First-principles data

| Crystal | Space group | Theory | Remark | me* [m0] |
|---|---|---|---|---|
| SnSb4Te7 | P-3m1 | r²SCAN | doubtful: the gap is so narrow that the bands may be inverted | 0.15 |